With PBE+D3(BJ), we obtain for VWN2Se2 (space group P4/mmm) (biaxial ε∥ = -1.5%, (001) plane) a largest atomic spin magnetic moment of 0.756 Bohr magnetons, an E_strained − E_unstrained of 12.35 meV per atom and a direction-averaged in-plane stress σip (positive for tension) of -9.628 GPa.